Calculated properties

* MoCuNi2 (I-4m2): AM05 average volume per atom 12 Å³/atom
* TaMoS4 (P1): HSE06+D3(BJ) average volume per atom 17 Å³/atom
* Cd2Zn2SeTe3 (P3m1): PET-OMat-S (machine-learned potential) average volume per atom 31 Å³/atom
* GeSi5N8 (F-43m): GAM average volume per atom 9 Å³/atom
* Li3Ga3SSe5 (Cm): r2SCAN+D3(BJ) average volume per atom 22 Å³/atom
* γ-Ge3N4 (Fd-3m), -1% uniaxial strain along [001]: PBEsol average volume per atom 10 Å³/atom
* Au5GeSb (P4/mmm): vdW-DF2 average volume per atom 23 Å³/atom
* Ga3AlSbP3 (Pm): GFN1-xTB (tight binding) average volume per atom 23 Å³/atom